Calculated properties

According to r2SCAN meta-GGA, BaGaAs in P3m1 (on the lattice of BaGaSb) has an average nearest-neighbour interatomic distance of 3.018 Å and a mean distance between the arsenic site and the 3 closest atoms of 2.822 Å.
At the DFT-LDA level, Ag2CdSnSe2S2 in Pm shows a G_H of 12.55 GPa, an isotropic Young's modulus in the Voigt–Reuss–Hill (VRH) scheme of 35.14 GPa, a largest normal-mode wavenumber at the simulation cell's Brillouin-zone center of 295.3 cm⁻¹, an enthalpy of mixing ΔH_mix from the Pm end members Ag2CdSnS4 and Ag2CdSnSe4 of 10.67 meV/atom, a ν_H of 0.400 and a polycrystalline P-wave velocity of 3.675 km s⁻¹.